r²SCAN predicts that Pt2AsTe (#187) has a Pt–Pt nearest-neighbor distance of 2.68 angstrom, a first-neighbor distance r(Pt–As) of 2.70 angstrom and a first-neighbor distance r(Pt–Te) of 2.76 angstrom.

HSE06 gives YSc3O6 (#11) a computed minimum direct band gap of 4.27 eV and a computed Eg (with SOC) of 4.27 eV.

r²SCAN predicts that In2(CN2)3 (R-3c) has a zz component of the In electric-field-gradient tensor in its principal axis system of 0.16 ×10²¹ V/m², an indium electric field gradient (EFG) asymmetry parameter of 0.00, an absolute value of eQV_zz/h at the indium nucleus of 2.99 MHz, a highest zero-field quadrupole resonance frequency of the In nuclei of 0.498 MHz, a zz component of the C electric-field-gradient tensor in its principal axis system of -4.04 ×10²¹ V/m² and a carbon electric field gradient (EFG) asymmetry parameter of 0.22.

r²SCAN predicts that NaBaYCl6 (#163) has a bandgap (r2SCAN, SOC not included) of 5.78 eV.

r²SCAN gives Mg4In2Ga5 (#10) a theoretical density of 5.11 g/cc.

r²SCAN predicts that ordered YAlSn0.5Si0.5 (#38) has a ΔHf of -0.59 eV/atom.

r²SCAN gives Ba7Nb(BO3)6 (#148) an elastic constant C15 of 3.4 GPa.

r²SCAN predicts that LaMg2TaN4 (#31) has a bulk modulus K of 116 GPa.